Calculated properties

| compound | space group | case | functional | remark | result |
|---|---|---|---|---|---|
| wurtzite GaN | P63mc | Li on Ga's site next to P on N's site, charge +1, spin 1/2, about C1 symmetry, nucleus: Ga with 3 N at 1.92 to 1.95 Å and 1 P at 2.33 Å, 2.33 Å from the atom with the most spin, mean of 2 alike | HSE | this charge is never the stable one; the isotropic part lacks core polarization | principal ⁶⁹Ga hyperfine value (smallest in size) -2.28 MHz; principal ⁶⁹Ga hyperfine value (middle in size) -3.04 MHz; principal ⁶⁹Ga hyperfine value (largest in size) 32.5 MHz |
| gaseous MoO(OH)2 | - | name: dihydroxooxomolybdenum | binary-encounter-Bethe (BEB) theory on G0W0 levels//ωB97X-D3(BJ) | not checked against measurements; a ground state's spin is unsure | total electron-impact ionization cross section at 70 eV 10.6 Å²; total electron-impact ionization cross section at 100 eV 10.7 Å²; total electron-impact ionization cross section at 200 eV 9.07 Å²; total electron-impact ionization cross section at 500 eV 5.62 Å²; total electron-impact ionization cross section at 1000 eV 3.48 Å² |
| C | Fd-3m | Al on C's site next to a vacancy of C, charge -1, spin 1, about D3d symmetry, nucleus: C with 4 C at 1.53 to 1.55 Å, 2.45 Å from the atom with the most spin, mean of 12 alike | HSE | - | isotropic ¹³C hyperfine coupling a 4.92 MHz; axial ¹³C hyperfine coupling b (A∥ = a + 2b) 1.27 MHz; net spin on the atom (in its Voronoi cell) 0.017 electrons; net s spin on the atom (in its PAW sphere) 0.002 electrons; net p spin on the atom (in its PAW sphere) 0.012 electrons |
| missing O atom with H added, near the boundary of amorphous HfO$_2$ on amorphous SiO$_2$ | - | in the amorphous SiO$_2$, 1.5 Å away from interface 1 | HSE | one site in one model; the passivant doesn't stay bonded at the defect; its depth differs with its charge; not checked against measurements | binding energy (positive if bound) relative to interstitial H 4.0 Å into the amorphous SiO2 (Fermi level at the VBM of amorphous HfO2) 0.17 eV |
| W(001)/orthorhombic Hf$_{0.5}$Zr$_{0.5}$O$_2$/W(001) stack with 6.0 extra O atoms per nm² | - | Zr atom (bonded to 6 O at 2.04 to 2.25 Å; 3.4 Å from the defect's centre; 3.1 Å into the orthorhombic Hf0.5Zr0.5O2 from the electrode's outer plane that the polarization points towards) at C on O's site (in the electrode's outer plane that the polarization points towards) in a stack | PBEsol ΔSCF on r2SCAN geometries | atoms' shifts narrowly missed their lab check; one small model of the interface; the stack has a lower, rebuilt form; atoms move off their sites; a final state screened by an electron from the metal, up to 1 eV under the poorly screened one; the oxide's binding energies are probably too high | difference of the Zr 3d binding energy from that of gaseous ZrF4 (the solid's counted from the Fermi level, and the gas's from the vacuum level) -9.21 eV |
| bare (110)-oriented surface of rutile-structured TiO$_2$ | - | C atom (in C2H3O2; bonded to 2 O and C) of reacted acetic acid (split into C2H3O2 (on Ti) and H (on O)), θ = 0.87 nm⁻² | r2SCAN ΔSCF on r2SCAN+rVV10 geometries | other products may be lower; less sure, as electrons probably drifted into a level that the hole pulls down | core-level C 1s binding energy (from the vacuum level of the adsorbate-free surface, calibrated to one measured line) 294.60 eV |
| aq. HO$_2$⁻ oxidation of Ge(SiH$_3$)(OH)$_2$-SiH$_3$ (Ge-Si bond, cluster model for SiGe) | - | stepwise oxidation mechanism, 2 additional explicit waters, etchant concentration 1 mol/L | r2SCAN-D4/SMD//B3LYP-D4 | this method missed its lab check; ωB97M-V's barriers for Ge and SiGe are far above those from measured etch rates | Gibbs energy barrier at 25 °C (largest rise from the reactants or any minimum reached first, even off the path) 25.9 kJ/mol; log10 of the Eyring rate per bond in s⁻¹ (25 °C, 1 mol/L of etchant) 8.3 |
| hydroxylated m-HfO$_2$(-111) slab carrying 2.3 terminal OH and 2.3 bridging OH groups per square nanometre | - | reaction O-H* + O-ZrCl3* → (O)2ZrCl2* + HCl (later ligand exchange; following O-H* + ZrCl4 → O-ZrCl3* + HCl; the grafted Zr is bonded to two O and one OH of the surface), periodic cell with a 1.31 nm² cross section | r2SCAN+rVV10 | - | zero-point correction to the activation barrier -0.13 eV; zero-point correction to the reaction energy (to the separated products) -0.16 eV |
| 2H-WSe2 (P63/mmc) with Cl on 2.08% of the Se sites (6.7×10²⁰ cm⁻³) | - | bulk layered crystal, periodic array of neutral dopants, at the undoped r2SCAN+rVV10 lattice, no spin-orbit coupling | HSE06 on r2SCAN+rVV10 geometries | this method missed its lab check | optical effective mass along c (undoped host with as many electrons in rigid bands) 0.495 m_e; optical effective mass perpendicular to c (undoped host with as many electrons in rigid bands) 0.557 m_e |
| reaction Al(CH3CH(CH2)CH3)3Cl* → Al(CH3CH(CH2)CH3)3* + Cl* on Al/Cu-terminated θ-CuAl2(101) | - | - | rev-vdW-DF2 | this method missed its lab check | activation barrier from the adsorbed reactant 0.56 eV |
| rearranged amorphous Al<sub>2</sub>O<sub>3</sub> with OH, then modified by adding 3.6 HCl per nm² | - | recoil ejection of AlCl(OH2) from the surface, kick along the outward normal to the group AlCl(OH2) as a whole, which has 3 Al-O bonds to the surface and whose Al lies 1.47 Å below the highest atom, 1.11 nm² cell at 0 K | r2SCAN molecular dynamics | not checked against measurements; may be off, as the trajectory didn't conserve energy well; a learned potential made the glass; the threshold for a recoil of one of its atoms alone could be quite different | threshold recoil energy (at which the Al leaves as AlCl(OH)2) 10.2 eV |
| TaC | Fm-3m | Os migration by the vacancy mechanism, on C's site, paired with a vacancy of C | optB86b-vdW on r2SCAN geometries | the same calculation in r2SCAN missed its lab check | activation energy of diffusion at a fixed vacancy concentration 2.53 eV |
| rock salt GaN with Be on 12.5% of the cation sites and Hf on 12.5% of the cation sites | - | stress-free, one quasi-random Ga36Be6Hf6N48 cell | r2SCAN+rVV10 | this method missed its lab check | energy relative to the wurtzite phase 617.2 meV per formula unit |
| amorphous In-Zn mixed oxide with a molar In-to-Zn ratio of 2:1 | - | Zn atom (bonded to 4 O; 2.42 Å from the defect) at interstitial H (charge +1; as a hydroxyl; nearest metals Zn at 2.4 Å, In at 2.6 Å, Zn at 2.8 Å, In at 2.9 Å and In at 2.9 Å) | HSE06 on r2SCAN geometries | such values missed their lab check; a learned potential made the glass | quadrupole coupling C_Q of ⁶⁷Zn 21.8 MHz |
| the reaction SiH3Cl* → SiH2Cl* + H* on Si-terminated CoSi2(111) precovered with 5.4 Co per nm² | - | 1.12 nm² cell | rev-vdW-DF2 | this method missed its lab check on clean surfaces' barriers; DFT didn't follow the whole path | reverse activation barrier from the separately adsorbed products 0.36 eV; energy of the transition state relative to the gas-phase reactant -2.34 eV |
| sphalerite ZnTe | - | Ni$_{Zn}$ defect, lowest-energy structure taken separately for each charge | HSE | not checked against measurements | lowest principal value of the elastic dipole (positive if it expands the crystal) (charge -1, Fermi level at the valence band top) -3.4 eV; middle principal value of the elastic dipole (positive if it expands the crystal) (charge -1, Fermi level at the valence band top) -1.9 eV; highest principal value of the elastic dipole (positive if it expands the crystal) (charge -1, Fermi level at the valence band top) -1.9 eV |
| otherwise clean AlAs(001)-c(4×4)β | - | reaction C2H5* → C2H5(g) (desorption of a radical) at a surface As atom, a neighbouring As bears nothing, the dimer is the middle one of its block, 1.28 nm² cell | r2SCAN+rVV10 | - | length of the As-C bond before it breaks 1.97 Å |
| Si dangling bond (two Si and one O back bonds) near the interface of La-doped HfO$_2$/SiO$_2$/Si(001) | - | 0.5 Å into the Si from interface 1, the upper (001) face of Si against SiO2, total charge +1, reaction: Si-H → bare Si + H in a nearby bond | HISS | one path at one site in one model; the same calculation in HSE06 missed its lab check | energy of the transition state relative to the neutral passivated site alone and a hole at the valence edge of Si 2.52 eV; energy of the final state relative to the neutral passivated site alone and a hole at the valence edge of Si 1.84 eV |
| bare Mo(110) | - | band of the bend of SiH bonded to three Mo (the higher in wavenumber of 2 such; one mode per cell) at the reacting site after the step SiH4 → SiH3* + H*, 1.1 nm² cell | r2SCAN+rVV10 | such values missed their lab check in r2SCAN+rVV10; the product may have lower forms | harmonic wavenumber 644 cm-1; harmonic wavenumber with D in place of H 474 cm-1 |
| fourth transition state in the aqueous cleavage of the Si-N bond of Si(OSiH3)(NH2)2-NHSiH3 (a cluster model of silicon oxynitride) by two HF | - | 3 further explicit waters, etchant at 1 mol/L, its parts already together, associative path; at this point: 2 H transfers | B3LYP-D4/C-PCM | - | Si-N distance (bond to the leaving group) 1.783 Å; magnitude of the imaginary frequency 574 cm-1 |
| 4H-SiC | No. 186 | Ag$_{i}$ defect, 4H polytype, charge 0, spin 1/2, about Cs symmetry, nucleus: Ag with 5 C at 2.00 to 2.44 Å and 5 Si at 2.15 to 2.46 Å, part of the defect, 2.15 Å from the atom with the most spin | DD-PBE0 on HSE06 geometries | transition-metal guests' couplings missed their lab check; this charge is never the stable one | isotropic ¹⁰⁷Ag hyperfine coupling a 8.74 MHz; axial ¹⁰⁷Ag hyperfine coupling b (A∥ = a + 2b) -3.63 MHz |
| polar orthorhombic (Pca21) Hf$_{0.5}$Zr$_{0.5}$O$_2$ with Gd on 6.25% of the cation sites and compensating vacancies on 1.56% of the O sites | - | Hf$_{15}$Zr$_{15}$Gd$_2$O$_{63}$ SQS supercell, one configuration, matched to the polar phase's (001) plane at +2% biaxial strain, own lowest-energy orientation | LDA | not checked against measurements | energy relative to the polar Pca21 film -13.3 meV per formula unit |
| β-Si$_3$N$_4$ | - | Mg$_{Si}$–Si$_{N}$, N sublattice position coordinated by 3 Si atoms, mean separation 1.73 Å, total spin magnetization 1 μB (charge state 0), 0 μB (charge state -1), metastable state of the -1 defect | DD-r2SCAN | - | transition level above valence band (0/-1) 4.54 eV; transition level below conduction band (0/-1) 2.41 eV |
| amorphous 3:2:1 indium-gallium-zinc oxide | - | Ga atom (bonded to 4 O; 3.68 Å from the defect) at an O vacancy holding one H (charge +1; as H on metal; the missing O was bonded to 1 In, 1 Ga and 2 Zn; nearest metals In at 2.0 Å, Zn at 2.1 Å, Zn at 2.3 Å, Ga at 2.5 Å and In at 3.6 Å) | r²SCAN | such values missed their lab check; a learned potential made the glass; includes a lasting rearrangement of the glass | quadrupole coupling C_Q of ⁷¹Ga 4.3 MHz; field-gradient asymmetry η 0.23 |
| cubic SrTiO$_3$ (Pm-3m) doped with W on 3.7% of the Ti sites (6.2×10²⁰ cm⁻³) | - | without spin-orbit coupling, periodic arrangement of neutral dopant atoms, undoped bulk r2SCAN cell dimensions | r²SCAN | the same calculation in HSE06 missed its lab check | computed change in the band gap (undoped host with as many electrons in jellium) 0.104 eV; optical effective mass (undoped host with as many electrons in jellium) 0.747 m_e; unscreened plasma energy (undoped host with as many electrons in jellium) 1.51 eV |
| gallium arsenide GaAs | No. 216 | O_As at the As core of the vacancy-type Frank partial dislocation, b = 1/3⟨111⟩, line direction ⟨110⟩, stacking fault on (111), lowest-energy core structure found, one defect per 16.0 Å of dislocation line | dielectric-dependent r2SCAN hybrid on r2SCAN geometries | the same calculation in r2SCAN missed its lab check in Si; the clean core has a lower form, which was corrected for; includes the potential of a charged line, which depends on the cell | binding energy to the dislocation (positive if they attract, charge +1) 1.86 eV |
| gaseous chd | - | name: 1,3-cyclohexadiene | G0W0@ωB97X-D3(BJ)//ωB97X-D3(BJ) | not checked against measurements | binding energy of occupied level 13 (counted from the highest, with levels of like energy grouped) 20.3 eV; binding energy of occupied level 14 (counted from the highest, with levels of like energy grouped) 23.6 eV; binding energy of occupied level 15 (counted from the highest, with levels of like energy grouped) 26.2 eV |
| α-quartz SiO$_2$ | - | B$_{Si}$–Mg$_{Si}$, lowest-energy structure taken separately for each charge | r²SCAN | not checked against measurements | transition level above valence band (0/-1) 2.35 eV; pressure coefficient of the transition level's height above the valence band (0/-1) 105 meV/GPa; pressure coefficient of the transition level's depth below the conduction band (0/-1) -12 meV/GPa |
| Si(100)-(2×1), with one OH and one H on each dimer, and every OH on the same side of the row | - | reaction O-H* + O-GaMe2* → (O)2GaMe* + CH4 (later ligand exchange; following O-H* + GaMe3 → O-GaMe2* + CH4; the grafted Ga is bonded to one O and one OH of the surface), 1.18 nm² cell | rev-vdW-DF2//r2SCAN+rVV10 | r2SCAN+rVV10 missed its lab check on barriers | activation barrier 1.05 eV; reverse barrier (from the adsorbed products) 1.38 eV |
| amorphous In-Ga-Zn oxide (In:Ga:Zn = 2:1:2) | - | In atom (bonded to 5 O and 1 H; to 5 O without the defect; 2.00 Å from the defect) at an O vacancy holding two H (charge 0; as two H on metals; the missing O was bonded to 1 In, 1 Ga and 1 Zn; nearest metals Ga at 1.7 Å, Zn at 2.1 Å, In at 2.2 Å, Zn at 3.4 Å and Ga at 3.5 Å) | HSE06 on r2SCAN geometries | such values missed their lab check, which had only other elements; a learned potential made the glass | quadrupole coupling C_Q of ¹¹⁵In 168 MHz |
| Al(N(CH3)2)3 adsorbed on Al/Sc-terminated Al3Sc(111) precovered with 2.0 acac per nm² | - | 2.03 nm² cell, acac: acetylacetonate | RPBE//rev-vdW-DF2 | a rough estimate, and no saddle; the path's top lies elsewhere | energy to press the molecule through the layer, relative to the gas 3.80 eV |
| step Si$_2$H$_6$* + Cl* → SiH$_3$SiH$_2$* + HCl* on Si-terminated NbSi$_2$(10-12) at a pre-existing Cl coverage of 9.1 per nm² | - | simulation cell of 1.53 nm² in the surface plane | harmonic transition-state theory on rev-vdW-DF2 | this method missed its lab check on clean surfaces' barriers; the surface itself rearranges; the layer rearranges into a lower form than its reference; an adsorbed state may be short-lived; it may split as it lands; the layer rearranges into a higher form than its reference, and a lower one may exist; the layer has a lower arrangement that the search missed; the barrier may be too high, as the path starts above the reactants' lowest state; the search may have missed a lower arrangement of the layer; may include a further rebuilding of the surface | log10 of the forward rate constant in s⁻¹ (200 °C, per site at unit coverages) -12.1; log10 of the forward rate constant in s⁻¹ (300 °C, per site at unit coverages) -7.9; log10 of the forward rate constant in s⁻¹ (400 °C, per site at unit coverages) -5.0 |